Simulation summary

Ga5As3Te3 (Cm) was studied in HSE, where its calculated smallest direct gap equals 0.84 eV and its calculated E_gap with SO coupling equals 0.70 eV. Sc3Cu2Ga(11-20) surface (P-3m1) was studied in the study of adsorption in HSE06 (starting from r²SCAN+rVV10's structures), where its H adsorption energy (HSE06) equals -1.017 eV. Within r²SCAN+rVV10, CaGe2 (P-3m1) is found to have a bulk modulus B of 58 GPa. Within HSE, Na2PtS2 (Cmc2_1) is found to have a calculated smallest direct gap of 2.78 eV and a calculated E_gap with SO coupling of 2.25 eV. The (021) surface of Nd2Rh4In3 (Cmce) was studied in r²SCAN, where its surface energy equals 1.28 J m⁻². Within r²SCAN, YNiAg (Cmcm) is found to have a calculated density of 7.54 g/cm³, a ΔE vs. competing phases of 75 meV atom⁻¹, a cohesive energy (E_coh) of 4.15 eV atom⁻¹ and a D(E_F) of 0.56 per eV per atom. Within r²SCAN, Zr9C4O2(20-3) surface (C2/m) is found to have a surface energy of 2.02 J m⁻². As4Se4 (P2_1/c) was studied in the Wannier-Mott model (on r²SCAN's masses and permittivity) (remark: by the Wannier-Mott model), where its calculated exciton binding energy E_b accounted for in the optical band gap equals 0.05 eV. Hf6NiSb2 (P-62m) was studied in RPBE, where its RPBE adsorption energy of O equals -3.19 eV. The neutral Mg vacancy in Mg3Al2Se6 (R3) (Mg-rich) was studied in r²SCAN+rVV10, where its defect formation enthalpy ΔH_f equals 4.25 eV. Interstitial Ag in MgHg2CdSe4 (I-42m) was studied in a hydrogen-like model (on r²SCAN+rVV10's band mass) (remark: a hydrogen-like estimate), where its donor CTL below the CB minimum equals 0.01 eV and its deepest defect transition level, from the nearer of the VBM and CBM equals 0.01 eV. Heusler Au2ZrIn(110) surface was studied in GGA-PBEsol, where its E_vac − E_F equals 4.59 eV. Within r²SCANh, Cu16Cd7SnSi8Se24S8 (Cm) is found to have a calculated electronic band gap of 1.63 eV. Within HSE, CuV2O6 (P-1) is found to have a calculated smallest direct gap of 3.73 eV. Within r²SCAN, from the elastic constants, LiCuVO4 (Imma) is found to have a longitudinal elastic wave velocity of the polycrystalline aggregate of 6.31 km s⁻¹, a polycrystalline shear wave velocity v_s of 3.47 km s⁻¹ and a θ_D from the elastic constants C_ij of 520 K. Within r²SCAN, LaGaTeO6(10-11) surface (P-31c) (remark: may be polar) is found to have a surface energy of 1.25 J m⁻². α-AlAsO4 was studied in HSE, where its minimum vertical separation between the two lowest conduction bands near the CBM (HSE06, up to 5 eV) equals 1.17 eV. Within r²SCAN+rVV10, Au2SnSe3 (Cc) is found to have a net magnetization of 0.00 μ_B/atom. La2MgNi2(100) surface (P4/mbm) (no spin) was studied in r²SCAN (remark: perhaps lowered by a distortion), where its surface energy equals 0.97 J m⁻². Within r²SCAN, a neutral O vacancy in LaIr2O6 (P-31m) is found to have a M_tot(with vacancy) − M_tot(pristine) of 0.00 μ_B. Ti4Cd2O (C2/m) was studied in r²SCAN, where its maximum local moment m_max equals 0.58 μ_B, its net magnetization equals 0.00 T, its unsigned degree of spin polarisation at E_F equals 0.00 % and its energy of the lowest non-ferromagnetic order relative to the ferromagnetic state equals -6 meV per magnetic atom. Within r²SCAN, VOs (Pm-3m) is found to have a calculated density of 14.69 g/cm³, a cohesive energy (E_coh) of 6.72 eV atom⁻¹ and a D(E_F) of 0.762 per eV per atom. Within r²SCAN, kesterite Ag2ZnSnTe4 is found to have a mean atomic volume of 32.2 Å3/atom. Within r²SCAN+rVV10, LiSH (Pcca) is found to have a net magnetization of 0.00 μ_B/atom.